| Compound | Symmetry | System | Theory | Remark | Result |
|---|---|---|---|---|---|
| adsorbed C2H4 on clean GaAs(110) | - | molecular adsorption, coverage 0.74 nm⁻² | r²SCAN+rVV10 | - | surface preparation energy (distortion to the adsorption geometry) 0.13 eV; E_def(adsorbate) 0.02 eV; interaction energy of the deformed adsorbate and surface -0.67 eV; nonlocal dispersion contribution to the adsorption energy -0.19 eV; change in zero-point energy upon adsorption 0.06 eV; maximum harmonic frequency of the adsorbate 3214 1/cm |
| interfacial Zn in the Ir(111)/Ti-TiN(111) coincidence interface (Ti-terminated TiN) | - | interfacial solute density of one atom per 1.02 nm², 16:13 surface cells in coincidence at 13.9°, TiN side strained by 0.8% and 0.8% | DFT-PBEsol | the same calculation in r2SCAN missed its lab check; an idealized interface, with no sites tried inside the TiN; the conductor would break within itself first | Rice-Wang strengthening energy per solute atom (positive = strengthening, negative = embrittling), solute remaining on the TiN surface -0.05 eV |
| wurtzite AlN | P6_3mc, hexagonal | B substitutional on Al adjacent to a N monovacancy (B_Al–V_N), M_tot = 0 μ_B at q = +1, M_tot = 1 μ_B at q = 0 | hybrid DFT (HSE06) | such values missed their lab check | reorganisation energy λ for q = +1, starting at the q = 0 equilibrium geometry 0.98 eV; Huang-Rhys parameter for charge state +1, from the relaxed geometry of charge state 0 12; accepting-mode phonon energy ħΩ for charge state +1, along the +1/0 configuration coordinate 77 meV; reorganisation energy λ for q = 0, starting at the q = +1 equilibrium geometry 0.74 eV; Huang-Rhys parameter for charge state 0, from the relaxed geometry of charge state +1 9.5; accepting-mode phonon energy ħΩ for charge state 0, along the +1/0 configuration coordinate 70 meV |
| the reactant complex of the gas-phase ligand exchange Rh(CH2CHCH2)(CO)2 + Ga(CH3)3 → Rh(CH3)(CO)2 + Ga(CH2CHCH2)(CH3)2 | - | singlet | r²SCAN-D4//ωB97X-D3(BJ) | not checked against measurements | H − H(separated reactants) at 298 K -49.5 kJ/mol |
| fluorine adatom on molybdenum (100) | - | - | DFT-PBEsol | the same calculation in r2SCAN+rVV10 missed its lab check on barriers; a lower route may have been missed | Ed (hopping, easiest direction) 0.209 eV |
| reaction NiCp(NO)* → Ni(cyclo[CCHCHCHCH])(NO)* + H* on Ni/Si-terminated NiSi(111) precovered with 2.6 H per nm² | - | slab cell with a surface area of 1.16 nm² | optB88-vdW//rev-vdW-DF2 | the same calculation in rev-vdW-DF2 missed its lab check on clean surfaces' barriers; the layer rearranges into a higher form than its reference, and a lower one may exist | intrinsic activation energy of the surface step, from the adsorbed reactant 1.65 eV; ETS relative to the gas-phase reactant -0.72 eV; transition-state destabilisation relative to the clean surface, both energies referenced to the gas (positive = less stable) 0.37 eV |
| Si | Fd-3m, cubic | Se_Si at the 90° Shockley partial, Burgers vector 1/6⟨112⟩, line along ⟨110⟩, glide plane (111), core structure: glide set, with the double-period reconstruction, one defect per 15.4 Å of line | DFT (r2SCAN) | this method missed its lab check | Eb to the dislocation (Eb > 0 attractive), EF at midgap, q_core = 0, q_bulk = +1 0.85 eV; binding energy to the dislocation in charge state +2 (positive = attractive) 0.41 eV; binding energy to the dislocation in charge state +1 (positive = attractive) 0.67 eV; binding energy to the dislocation in charge state 0 (positive = attractive) 1.04 eV |
| amorphous InGaZnO4 slab bearing 6.9 OH per square nanometer of surface | - | band of the antisymmetric C-H stretch of CH3 bonded to C (4 modes per cell) at the reacting site before the step O-SiH2(NEt2)* + H2O → O-SiH2(OH)* + HNEt2 (earlier: SiH2(NEt2)2 binds at O-H and loses NEt2 as HNEt2), 1.2 nm² per periodic cell | r²SCAN+rVV10 | such values missed their lab check in r2SCAN+rVV10; one small patch, and a learned potential made the glass | lowest harmonic normal-mode frequency within the band 3089 1/cm; position of the band's highest-lying mode in the harmonic approximation 3111 1/cm |